Q: What does optB88-vdW on rev-vdW-DF2 geometries give for an ordered monolayer of the phosphonic acid C7H9O3P (R-PO(OH)2 → RPO3H* + ½ H2, R = benzyl) on clean Ta(110) single-crystal surface (molecular coverage 5.21 nm⁻², 2 per periodic cell) (remark: not checked against measurements; noisy by about 0.05 eV)?
A: The substrate workfunction (WF) before SAM deposition is 4.99 eV.